Simulation summary

Formula	Symmetry	Case	Method	Remark	Result	observed
Zn2SnGeP4	I-4	(103) surface	DFT-r2SCAN	-	specific surface energy 0.94 J/m²	-
hexagonal AlTe (aluminum monotelluride)	P6₃/mmc	-	DFT-HSE06	-	computed E_g^dir 2.80 eV; crystal density 3.79 g/cm3; energy relative to competing phases 5 meV atom⁻¹	-
orthorhombic CaIn₂O₄ (calcium indate)	Pnma	-	r2SCAN, of the electrons alone, at long wavelengths	-	optical anisotropy Δn 0.043; refractive index 2.042	-
orthorhombic AlMoO₄	Cmmm	-	r2SCAN+U	-	phonon mean free path at 50% cumulative lattice thermal conductivity at 300 K (BTE, r2SCAN+U) 32.5 nm; r2SCAN+U BTE 4ph share of heat-carrying phonon scattering at T = 300 K 4.7 %; increase in κ_L for isotopically pure versus natural material at 300 K in r2SCAN+U 3.1 %	-
sillenite Bi₁₂TiO₂₀	-	-	r2SCAN+rVV10	-	magnetic moment 0.00 μB per atom	-
BiMgO3	P21/c	(001) surface	DFT-r2SCAN	perhaps lowered by a distortion	specific surface energy 0.74 J/m²	-
tetragonal TaMnPd₆	P4/mmm	-	DFT-r2SCAN	-	visible light transmission (VLT) at 10 nm film thickness 14 %; average interband ε_2 from 800 to 2500 nm 45.0; mean absorption cross section per unit volume of a small sphere in water at wavelengths from 700 to 1350 nm 3.05 μm² per μm³; mean absorption cross section per unit volume of a small sphere in water at wavelengths from 400 to 700 nm 9.6 μm² per μm³	-
kappa-aluminium oxide	-	-	DFT-HSE06	-	HSE06 BTE lattice thermal conductivity κ_L in the best-conducting direction at 300 K 10.20 W/(m·K)	-
orthorhombic RbGd₂CuS₄	Cmcm	temperature: 300	Boltzmann equation in PET-OMat, on a structure that the potential relaxed and DFT didn't	-	mean frequency-normalised phonon linewidth at 300 K from MLIP-based Boltzmann transport 2.28 %; relative weight of the Wigner coherence term in κ_lat at 300 K (BTE with an ML interatomic potential) 6.41 %; four-phonon scattering rate normalized to the total rate for heat-carrying phonons at 300 K (BTE with MLP force constants) 13.9 %; Λ_50 at 300 K (phonon BTE, MLIP) 31.8 nm	-
orthorhombic ScAlN₂	Pmc2₁	-	DFT-HSE06	-	HSE06 BTE lattice thermal conductivity κ_L in the best-conducting direction at 300 K 61.41 W/(m·K); HSE06 gain in phonon thermal conductivity at 300 K on removing isotope scattering 0.08 %	-
Zr2Ir3In2	R-3m	-	Eliashberg theory (on r2SCAN's linear response, with PBEsol's spin-orbit correction)	-	Sommerfeld coefficient γ (r2SCAN, SOC-corrected where applicable) 5.18 mJ/(mol K²); anisotropic Eliashberg T_c (r2SCAN, with any spin-orbit correction) 0.0 K; r2SCAN e-ph coupling parameter λ (incl. SOC correction, if any) 0.16; T_c (iso. Eliashberg, r2SCAN, incl. any SOC correction) 0.0 K; λ × mean-squared phonon energy 39.9 meV²; logarithmic moment ω_log of the Eliashberg spectral function at the r2SCAN level, after any spin-orbit correction 12.7 meV	-
chalcopyrite CdSiSb₂	-	-	r2SCAN+rVV10	-	κ_L along a at 300 K (BTE, r2SCAN) 6.10 W/(m·K); κ_L along b at 300 K (r2SCAN, phonon BTE) 6.10 W/(m·K); κ_ph ∥ c (300 K, BTE, r2SCAN) 5.45 W/(m·K); Λ_50 at 300 K (phonon BTE, r2SCAN) 175.4 nm; isotopically pure average lattice thermal conductivity at 300 K (r2SCAN, BTE) 5.98 W/(m·K); four-phonon scattering fraction for heat-carrying modes at 300 K from the Boltzmann transport equation with r2SCAN 20.2 %	-
two-layer pseudowollastonite (calcium metasilicate)	-	-	r2SCAN0	-	heat of formation -3.31 eV per atom	formation enthalpy -1627.6 kJ/mol (pseudowollastonite, 298.15 K)
triclinic Cu₃ZnV₄O₁₄	P1	-	Boltzmann equation in r2SCAN+U	without scattering by spins	κ_lat anisotropy ratio (max/min) at 300 K from BTE calculations using r2SCAN with a Hubbard U correction 1.91; smallest principal value of the lattice thermal conductivity tensor at 300 K from the Boltzmann transport equation with r²SCAN+U 0.98 W/(m·K); mean phonon thermal conductivity κ_ph at 300 K calculated using r2SCAN with a Hubbard U correction 1.56 W/(m·K)	-
RbBiTe2	R-3m	-	strained cells' stresses (r2SCAN+rVV10)	-	longitudinal elastic stiffness given to AMSET 52 GPa	-
orthorhombic ZnV₃O₇	Pnma	-	DFT-r2SCAN	-	V/N 12.2 A^3/atom	-